| Crystal | Symmetry | Case | Functional | Result |
|---|---|---|---|---|
| Na3CuFe2O6 | C2/m, No. 12 | - | Meep, on r²SCAN+U with the gap of HSE06 | wire-grid polarizer extinction ratio at 248 nm 9.0 dB; wire-grid polarizer transmittance at 248 nm 64 % |
| TiW2 | Fmmm, No. 69 | (111) slab | DFT-r2SCAN | WF 4.28 eV |
| Cu2CdSiTe2Se2 | C2, No. 5 | - | r²SCAN with spin-orbit coupling | ΔE_valley (VBM, r2SCAN) 0.000 meV |
| SrW2O6 | Pnma, No. 62 | - | DFT-HSE06 | calculated VBM–CBM gap 0.00 eV |